DFT results

NiAs-type SnCu
functional: PBE+SOC
mean density of states in a window of roughly ±0.2 eV centred on EF: 0.475 states/eV per atom

CuAl (space group Pmmn)
functional: WC
mean density of states in a window of roughly ±0.2 eV centred on EF: 0.254 states/eV per atom
mean magnitude of the group velocity on the Fermi surface: 7.932 10⁵ m/s